formula  system  functional  QTAIM atomic charge of N in the ground state [e]  shift in the QTAIM atomic charge of N from its value in the defect-free crystal [e]
2H-aluminium nitride  N self-interstitial complexed with Al-site Zr, charge 0, atom: N with 1 N at 1.48 Å, 2 Al at 1.78 to 1.91 Å and 1 Zr at 2.08 Å, part of the defect  r2SCAN  -1.43  0.97